DFT results

tetragonal CmZnSbO in P4/nmm was studied in DFT-r2SCAN, where its atomic volume equals 20.2 Å³/atom.
tetragonal Al2Os2LaB in P4/mmm was studied in DFT-r2SCAN, where its atomic volume equals 16.9 Å³/atom.
orthorhombic AlGaCoFe in Pmmm was studied in DFT-r2SCAN, where its atomic volume equals 12.0 Å³/atom.
orthorhombic Ru3Mo in Pmm2 was studied in DFT-r2SCAN, where its atomic volume equals 14.0 Å³/atom.
Within DFT-r2SCAN, tetragonal Sn4Ga3MgSr2 in P-4m2 is found to have an atomic volume of 26.8 Å³/atom.
CdSbO2I in P21/m was studied in DFT-r2SCAN, where its atomic volume equals 21.1 Å³/atom.
monoclinic Fe3Ge4 in C2/m was studied in DFT-r2SCAN, where its atomic volume equals 14.9 Å³/atom.
AcAg(SeO4)2 in P-1 was studied in DFT-r2SCAN, where its atomic volume equals 14.6 Å³/atom.
orthorhombic CdCeFrSe3 in Cmcm was studied in r2SCAN+rVV10, where its atomic volume equals 33.6 Å³/atom.
tetragonal Ga4AgSr2Ge3 in P-4m2 was studied in DFT-r2SCAN, where its atomic volume equals 21.7 Å³/atom.
Within DFT-r2SCAN, trigonal Ti2N2S in P-3m1 is found to have an atomic volume of 12.1 Å³/atom.
tetragonal CoTcCsP2 in I-4m2 was studied in DFT-r2SCAN, where its atomic volume equals 22.1 Å³/atom.